DFT results

| crystal | space group | system | theory | remark | result |
|---|---|---|---|---|---|
| amorphous InGaZnO4 | - | Ga atom (bonded to 4 O; 3.22 Å from the defect) at an O vacancy holding one H (charge -1; as H on metal; the missing O was bonded to 1 Ga and 2 Zn; nearest metals Ga at 1.7 Å, Zn at 1.9 Å, Zn at 2.1 Å, Ga at 3.2 Å and Ga at 3.6 Å) | LAK on r²SCAN geometries | such values missed their lab check; a learned potential made the glass; it may ionize in a larger cell; metals trap two of the electrons, and in HSE06 such forms are almost never as stable as charge +1 | ⁷¹Ga QCC (C_Q) -28.3 MHz |
| Ir | Fm-3m, cubic | Fe diffusing by the vacancy mechanism, on the Ir sublattice, in a pair with one Ir vacancy | RPBE on r²SCAN geometries | - | Fe magnetic moment in the lowest-energy configuration 2.61 μB |
| hydroxylated m-HfO2(-111) with terminal and bridging OH coverages of 2.3 and 2.3 nm⁻² | - | intact adsorbed O3, adsorbate coverage of 0.76 per nm² | r²SCAN on r²SCAN+rVV10 geometries | - | adsorption-induced vacuum level shift ΔE_vac (relative to the surface without adsorbate) -0.28 eV |
| In4AsP3 | P-43m | interstitial W, an ordered alloy | r²SCAN+rVV10 | - | d_min(W–P), q = +3 2.41 Å; d_min(W–P), q = 0 2.41 Å |